Computed values

HSE06 on r²SCAN geometries run on Ga-Zn-O in the amorphous phase (Ga:Zn at. ratio 1:5), Zn atom (bonded to 4 O; 3.52 Å from the defect) at an O vacancy holding one H (charge +1; as H on metal; the missing O was bonded to 1 Ga and 2 Zn; nearest metals Zn at 1.7 Å, Zn at 1.8 Å, Ga at 2.9 Å, Zn at 3.0 Å and Zn at 3.5 Å) (remark: such values missed their lab check; a learned potential made the glass; the sign means little, as η is near 1) finished: ⁶⁷Zn NMR quadrupolar coupling parameter C_Q = -17.6 MHz